First-principles data

r²SCAN run on Cu4Ag3In3Sn2 in R3m, on the lattice of Au4Ag3In3Sn2 finished: density of electronic states g(E) within roughly 0.4 eV on either side of the Fermi level = 0.358 states/eV per atom